At the HSE06 on r2SCAN geometries level, an O atom (bonded to 1 Ga and 2 Zn; 3.80 Å from the defect) at interstitial H (charge -1; as a hydroxyl; nearest metals In at 2.5 Å, Ga at 2.5 Å, Ga at 2.6 Å, Zn at 2.6 Å and In at 3.1 Å) in InGaZnO4 in a low-density amorphous state at 5.53 g/cm³ (remark: such values missed their lab check; a learned potential made the glass; metals trap two of the electrons, and in HSE06 such forms are almost never as stable as charge +1; includes a lasting rearrangement of the glass) shows a ¹⁷O NMR quadrupolar coupling parameter C_Q of 5.57 MHz.